DFT results

According to DFT-r2SCAN, orthorhombic Sc3HfB6 [Amm2] has a magnetization M of 0.0 Bohr magnetons per atom.

At the PBE0 level, trigonal MgAl28O42 [P3] shows a magnetization M of 0.0 Bohr magnetons per atom.

At the r²SCAN+rVV10 level, rhombohedral Tb7FeI12 [R-3] (remark: 4f moments left out; the magnetic order is undecided) shows a magnetization M of 0.1 Bohr magnetons per atom.

According to DFT-r2SCAN, MnFe2Sn3 [Cmmm] has a magnetization M of 1.3 Bohr magnetons per atom.